Simulation summary

- low-cristobalite SiO2(101) carrying 4.9 surface-bound Cl per nm², reaction SiMe3(NMe2) → SiMe3* + NMe2* (opening one of the surface's Si-O bonds; SiMe3(NMe2) = (dimethylamino)trimethylsilane), 10 Pa gas pressure, 1.63 nm² cell: transition-state theory on rev-vdW-DF2//r2SCAN+rVV10 (remark: this method missed its lab check on sticking probabilities; the product can fall back, so it assumes a further step that takes 1 s; with estimated vibrations) log10 of the net turnover frequency in s⁻¹ at 150 °C, neglecting competing reactions -44.1, log10 of the net turnover frequency in s⁻¹ at 250 °C, neglecting competing reactions -38.8, log10 of the net turnover frequency in s⁻¹ at 350 °C, neglecting competing reactions -35.2, log10 of the net turnover frequency in s⁻¹ at 450 °C, neglecting competing reactions -32.5